hydroxylated α-Al2O3(0001), with 15.3 bridging OH per nm², N atom (in C12H29N3Ta; bonded to 2 C and Ta; one of 2 alike) of the adsorbed product of the step O-H* + Ta(NtBu)(NEt2)3 → O-Ta(NtBu)(NEt2)2* + HNEt2, coverage 0.73 per nm² by r2SCAN ΔSCF on r2SCAN+rVV10 geometries (remark: its lab check passed, but had no case like this; the product may have lower forms) => E_B(N 1s) (adsorbate-free surface E_vac = 0, calibrated to one experimental line) 401.39 eV
hydroxylated (001) face of anatase-phase TiO2 bearing 4.7 terminal OH groups per square nanometer, N atom (bonded to 2 C and Hf, and to Ti of the surface; one of 2 alike) of intact adsorbed Hf(NMe2)4, coverage 0.78 per nm² by r2SCAN ΔSCF on r2SCAN+rVV10 geometries (remark: its lab check passed, but had no case like this; the real surface's full reconstruction is left out; at best metastable, as a reacted form is lower) => E_B(N 1s) (adsorbate-free surface E_vac = 0, calibrated to one experimental line) 403.34 eV
α-cristobalite SiO2(101) with 4.9 NH2 per nm², surface N atom (bonded to 2 H, and to O of the adsorbate; accepting an H bond from N, donating an H bond to N; 0.4 Å above the adsorbate-free surface's top heavy atom) beside reacted atomic O (turned into H2NO (with NH2 from the slab, on Si)), coverage 0.61 per nm² by HSE06 ΔSCF on r2SCAN+rVV10 geometries (remark: its lab check passed, but had no case like this; one of several forms of this termination; the surface is metastable, as it has a lower form; other products may be lower) => E_B(N 1s) (adsorbate-free surface E_vac = 0, calibrated to one experimental line) 404.98 eV
clean AlN(10-10), surface N atom (bonded to 3 Al, and to Al of the adsorbate; level with the adsorbate-free surface's top heavy atom) beside reacted AlMe2(OiPr) (split into C4H10AlO (on Al and N) and CH3 (on Al)), coverage 0.59 per nm² by PBEsol ΔSCF on r2SCAN+rVV10 geometries (remark: its lab check passed, but had no case like this; other products may be lower) => E_B(N 1s) (adsorbate-free surface E_vac = 0, calibrated to one experimental line) 401.32 eV, N 1s binding energy shift relative to the substrate peak -0.04 eV
bare β-Si3N4(0001), N atom (bonded to 2 C and W, and to Si of the surface; one of 2 alike) of intact adsorbed W(NtBu)2(NMe2)2, coverage 0.67 per nm² by r2SCAN ΔSCF on r2SCAN+rVV10 geometries (remark: its lab check passed, but had no case like this; the surface is metastable, as it has a lower form; partly dissociated, with a bond stretched by over 18%) => E_B(N 1s) (adsorbate-free surface E_vac = 0, calibrated to one experimental line) 404.78 eV, N 1s binding energy shift relative to the substrate peak 2.14 eV, initial-state contribution to the substrate-referenced nitrogen 1s binding-energy shift 2.30 eV, N 1s final-state shift vs. the substrate line -0.16 eV
bare cubic TaN(100), distorted, N atom (bonded to H and 2 C, and to Ta of the surface) of intact adsorbed HNMe2, coverage 0.65 per nm² by r2SCAN ΔSCF on r2SCAN+rVV10 geometries (remark: its lab check passed, but had no case like this; the thin slab distorts; the surface is metastable, as it has a lower form; the slab is probably too thin, so it may be 0.4 eV off) => N 1s core-level binding energy (CLBE, Fermi-level reference, aligned to one measured peak) 401.19 eV, N 1s binding energy shift relative to the substrate peak 2.77 eV, initial-state contribution to the substrate-referenced nitrogen 1s binding-energy shift 0.92 eV, N 1s final-state shift vs. the substrate line 1.85 eV